Calculated properties

Within r2SCAN+rVV10, a (101) slab of Na2CdSnS4 (I-4, no. 82) (remark: perhaps lowered by a distortion) is found to have a specific surface energy of 0.49 J/m². SrZnSe2 (Pmn21, no. 31) was studied in r2SCAN+rVV10, where its bulk modulus equals 46 GPa.